First-principles data

strontium dibromide (SrBr2) [Pa-3], (100) surface by r2SCAN+rVV10 → E_surf 0.4 J m-2
Al4Si13C15PN3 [P3], (0001) surface by r²SCAN (remark: may be polar) → E_surf 3.3 J m-2